r2SCAN molecular dynamics run on amorphous HfO₂ (6.7 OH per nm²) after substitution of Cl for OH at 1.7 per nm², recoil ejection of HfCl from the surface, kick along the outward normal to the entire HfCl group with the ligands it shares with neighbours, 6 Hf–O and 1 Cl–Hf surface bonds, Hf 3.57 Å beneath the top atom, cell area 1.19 nm², 0 K (remark: not checked against measurements; may be off, as the trajectory didn't conserve energy well; a learned potential made the glass) finished: estimated outward kinetic energy E_k retained by HfCl(OH)₃ after ejection by a recoil of 13.71 eV = 0.77 eV